Computed values

| compound | space group | functional | result |
|---|---|---|---|
| MnCuSrSe$_3$ | P2$_1$/m, #11 | r2SCAN | electrons per atom (filled shells, Cu 3d) 9.7; band centre from the Fermi level (filled shells, Cu 3d) -2.31 eV; electrons per atom (filled shells, Mn 3d) 5.3; band centre from the Fermi level (filled shells, Mn 3d) -3.35 eV; electrons per atom (filled shells, Se 4p) 5.0; band centre from the Fermi level (filled shells, Se 4p) -2.90 eV |
| MoTe2O7 | P21/c | r2SCAN | electrons per atom (filled shells, O 2p) 4.9; band centre from the valence band top (filled shells, O 2p) -2.59 eV |
| Ti$_2$Cr$_4$Cu$_3$Se$_{12}$ | C2/c, #15 | r2SCAN | electrons per atom (filled shells, Cu 3d) 9.7; band centre from the Fermi level (filled shells, Cu 3d) -2.14 eV; electrons per atom (filled shells, Cr 3d) 4.7; band centre from the Fermi level (filled shells, Cr 3d) -2.21 eV; electrons per atom (filled shells, Ti 3d) 2.6; band centre from the Fermi level (filled shells, Ti 3d) -2.82 eV |
| SnGa$_3$Zn$_2$ | Cmcm, #63 | r2SCAN | electrons per atom (filled shells, Zn 3d) 9.9; band centre from the Fermi level (filled shells, Zn 3d) -7.93 eV; electrons per atom (filled shells, Ga 4s) 1.4; band centre from the Fermi level (filled shells, Ga 4s) -5.76 eV; electrons per atom (filled shells, Ga 4p) 2.2; band centre from the Fermi level (filled shells, Ga 4p) -4.12 eV |
| Sc(HCO$_2$)$_3$ (scandium formate) | R$\bar{3}$c, #167 | r²SCAN+rVV10 | electrons per atom (filled shells, Sc 3d) 1.2; band centre from the valence band top (filled shells, Sc 3d) -3.62 eV; electrons per atom (filled shells, H 1s) 0.8; band centre from the valence band top (filled shells, H 1s) -5.06 eV; electrons per atom (filled shells, C 2p) 1.9; band centre from the valence band top (filled shells, C 2p) -5.56 eV |
| CeSrCs$_2$Se$_4$ | P2/m, #10 | r²SCAN+rVV10 | electrons per atom (filled shells, Cs 5p) 6.0; band centre from the valence band top (filled shells, Cs 5p) -8.11 eV; electrons per atom (filled shells, Ce 5d) 2.1; electrons per atom (filled shells, Ce 4f) 1.0; band centre from the valence band top (filled shells, Ce 4f) -0.67 eV; electrons per atom (filled shells, Se 4p) 5.0 |
| Sc2NiPtSb2 | Pm | r2SCAN | electrons per atom (filled shells, Sc 3d) 1.9; band centre from the valence band top (filled shells, Sc 3d) -2.57 eV; electrons per atom (filled shells, Ni 3d) 8.9; band centre from the valence band top (filled shells, Ni 3d) -2.29 eV; electrons per atom (filled shells, Pt 5d) 9.0; band centre from the valence band top (filled shells, Pt 5d) -4.20 eV |
| SnGa$_2$In$_9$ | P4/mmm, #123 | r2SCAN | electrons per atom (filled shells, In 5s) 1.3; band centre from the Fermi level (filled shells, In 5s) -4.56 eV; electrons per atom (filled shells, In 5p) 1.7; band centre from the Fermi level (filled shells, In 5p) -3.86 eV; electrons per atom (filled shells, Ga 4s) 1.4; band centre from the Fermi level (filled shells, Ga 4s) -4.92 eV |
| Sn$_3$RuLa | I4mm, #107 | r2SCAN | electrons per atom (filled shells, La 5d) 2.1; band centre from the Fermi level (filled shells, La 5d) -2.26 eV; electrons per atom (filled shells, La 4f) 0.2; band centre from the Fermi level (filled shells, La 4f) -1.34 eV; electrons per atom (filled shells, Ru 4d) 7.6; band centre from the Fermi level (filled shells, Ru 4d) -2.08 eV |
| Sn$_3$CuBa | I4mm, #107 | r2SCAN | electrons per atom (filled shells, Ba 5p) 6.0; band centre from the Fermi level (filled shells, Ba 5p) -14.24 eV; electrons per atom (filled shells, Cu 3d) 9.7; band centre from the Fermi level (filled shells, Cu 3d) -3.47 eV; electrons per atom (filled shells, Sn 5s) 1.6; band centre from the Fermi level (filled shells, Sn 5s) -7.31 eV |
| Tl$_3$TeBr$_7$ | Cm, #8 | r²SCAN+rVV10 | electrons per atom (filled shells, Tl 6s) 1.9; band centre from the valence band top (filled shells, Tl 6s) -3.47 eV; electrons per atom (filled shells, Tl 6p) 0.8; electrons per atom (filled shells, Te 5s) 2.0; band centre from the valence band top (filled shells, Te 5s) -11.11 eV; electrons per atom (filled shells, Te 5p) 2.8 |
| PtLa$_3$Si$_2$ | Pnma, #62 | r2SCAN | electrons per atom (filled shells, Si 3p) 3.0; band centre from the Fermi level (filled shells, Si 3p) -1.90 eV |
| U$_5$O$_{12}$Cl | Pmma, #51 | r²SCAN+U | electrons per atom (filled shells, U 6d) 1.5; band centre from the valence band top (filled shells, U 6d) -4.00 eV; electrons per atom (filled shells, U 5f) 2.5; band centre from the valence band top (filled shells, U 5f) -1.75 eV; electrons per atom (filled shells, O 2p) 4.5; band centre from the valence band top (filled shells, O 2p) -3.03 eV |
| KBiW$_2$O$_8$ (potassium bismuth tungstate) | C2/c, #15 | r2SCAN | electrons per atom (filled shells, K 3p) 6.0; band centre from the valence band top (filled shells, K 3p) -11.94 eV; electrons per atom (filled shells, Bi 6s) 1.8; band centre from the valence band top (filled shells, Bi 6s) -7.86 eV; electrons per atom (filled shells, Bi 6p) 1.1; band centre from the valence band top (filled shells, Bi 6p) -4.43 eV |
| Y10Ge3Te3 | P-62m | r2SCAN | electrons per atom (filled shells, Y 4d) 2.2; band centre from the Fermi level (filled shells, Y 4d) -2.02 eV; electrons per atom (filled shells, Ge 4s) 1.4; band centre from the Fermi level (filled shells, Ge 4s) -8.56 eV; electrons per atom (filled shells, Ge 4p) 3.2; band centre from the Fermi level (filled shells, Ge 4p) -2.20 eV |
| Sn$_4$SbTe$_2$S | P2/m, #10 | r²SCAN+rVV10 | electrons per atom (filled shells, Sn 5s) 1.8; band centre from the Fermi level (filled shells, Sn 5s) -6.33 eV; electrons per atom (filled shells, Sn 5p) 2.0; electrons per atom (filled shells, Sb 5s) 1.6; band centre from the Fermi level (filled shells, Sb 5s) -9.33 eV; electrons per atom (filled shells, Sb 5p) 3.5 |